First-principles data

PBEsol gives SiGe5N8 (space group I-4) a formation enthalpy of -0.3 eV per atom.
In experiments on GaP (F-43m), the formation enthalpy is -24 kcal/mol (298 K). PBEsol gives zinc-blende GaP (space group F-43m) a formation enthalpy of -0.4 eV per atom.
Measurements on GaAsO4 (P3121) find a formation enthalpy of -240.6 kcal/mol, or -1.739 eV/atom (298 K). PBEsol gives alpha-quartz-type GaAsO₄ a formation enthalpy of -1.5 eV per atom.
r2SCAN+rVV10 predicts that Sb2SeSI2 (space group Pmc21) (remark: doubtful: it includes the strain energy of another functional's geometry) has a formation enthalpy of -0.5 eV per atom.
RPBE predicts that Ti₂MnCo (space group P4/mmm) (remark: doubtful: it includes the strain energy of another functional's geometry) has a formation enthalpy of -0.3 eV per atom.
PBE+D3(BJ) gives InGa3Sb2As2 (space group Amm2) a formation enthalpy of -0.1 eV per atom.
r²SCAN gives HfZrS4 (space group I-4m2) a formation enthalpy of -1.7 eV per atom.
PET-OMat-S (machine-learned potential) predicts that Ti₃CN₂ (space group P3̄m1) has a formation enthalpy of -1.5 eV per atom.